Sc3Ru2RhGa3 in P-62m, no. 189 by r2SCAN → optical absorption per unit volume of a small spherical particle in water between 400 and 700 nm 14 μm²/μm³, optical absorption per unit volume of a small spherical particle in water between 700 and 1350 nm 6.0 μm²/μm³
ScTa3C4 in Cmmm, no. 65 by r2SCAN → optical absorption per unit volume of a small spherical particle in water between 400 and 700 nm 16 μm²/μm³, optical absorption per unit volume of a small spherical particle in water between 700 and 1350 nm 11 μm²/μm³
Mg2AuZn3 in Fmmm, no. 69 by r2SCAN → optical absorption per unit volume of a small spherical particle in water between 400 and 700 nm 11 μm²/μm³, optical absorption per unit volume of a small spherical particle in water between 700 and 1350 nm 2.5 μm²/μm³
ScPtZnIn in F-43m by r2SCAN → optical absorption per unit volume of a small spherical particle in water between 400 and 700 nm 19 μm²/μm³, optical absorption per unit volume of a small spherical particle in water between 700 and 1350 nm 3.3 μm²/μm³
YMgAg4Al2 in R-3m, no. 166 by r2SCAN → optical absorption per unit volume of a small spherical particle in water between 400 and 700 nm 21 μm²/μm³, optical absorption per unit volume of a small spherical particle in water between 700 and 1350 nm 4.3 μm²/μm³
Y5SnTe5 in C2/m, no. 12 by r2SCAN+rVV10 → optical absorption per unit volume of a small spherical particle in water between 400 and 700 nm 10 μm²/μm³, optical absorption per unit volume of a small spherical particle in water between 700 and 1350 nm 5.0 μm²/μm³
ScPdAgZn in F-43m, no. 216 by r2SCAN → optical absorption per unit volume of a small spherical particle in water between 400 and 700 nm 28 μm²/μm³, optical absorption per unit volume of a small spherical particle in water between 700 and 1350 nm 3.4 μm²/μm³
Y3Pt3Al8 in C2/m by r2SCAN → optical absorption per unit volume of a small spherical particle in water between 400 and 700 nm 15 μm²/μm³, optical absorption per unit volume of a small spherical particle in water between 700 and 1350 nm 4.5 μm²/μm³
TaSb3S8 in R-3m, no. 166 by r2SCAN+rVV10 → optical absorption per unit volume of a small spherical particle in water between 400 and 700 nm 7.8 μm²/μm³, optical absorption per unit volume of a small spherical particle in water between 700 and 1350 nm 11 μm²/μm³
La6GeSe3S2 in C2/m, no. 12 by r2SCAN+rVV10 → optical absorption per unit volume of a small spherical particle in water between 400 and 700 nm 22 μm²/μm³, optical absorption per unit volume of a small spherical particle in water between 700 and 1350 nm 20 μm²/μm³
Bi3InTe4 in I4/mmm by r2SCAN+rVV10 → optical absorption per unit volume of a small spherical particle in water between 400 and 700 nm 12 μm²/μm³, optical absorption per unit volume of a small spherical particle in water between 700 and 1350 nm 2.1 μm²/μm³
La2NiGe2 in C2/m, no. 12 by r2SCAN → optical absorption per unit volume of a small spherical particle in water between 400 and 700 nm 14 μm²/μm³, optical absorption per unit volume of a small spherical particle in water between 700 and 1350 nm 5.6 μm²/μm³